Computed values

We ran r2SCAN on tetragonal V5GeSi2 in I4/mcm, no. 140 and found that its formation enthalpy is -0.53 eV per atom.
When tetragonal ZrZn2Ga in P4/mmm, no. 123 is calculated with r2SCAN, the formation enthalpy is -0.47 eV per atom.
When rhombohedral ZnSnF6 (zinc hexafluorostannate) in R-3, no. 148 is calculated with r2SCAN+U, the formation enthalpy is -2.71 eV per atom.
When B2 nickel monoaluminide in Pm-3m, no. 221 is calculated with r2SCAN, the formation enthalpy is -0.68 eV per atom. Measurements on it find a formation enthalpy of -117.6 kJ/mol (298 K, solid alloy from solid Ni and Al).